Calculations on Mg5 cluster on Ag(111) (most stable three-dimensional or standing geometry) with r2SCAN+rVV10 yield a shortest Mg-Mg distance in the cluster of 2.99 Å, a d_min(Ag_surf) of 2.71 Å, a Hirshfeld-partitioned net spin moment on the supported cluster of 0.0 Bohr magnetons and a binding energy of the cluster to the surface, relative to the free cluster in the same frozen geometry (positive if bound) of 6.50 eV.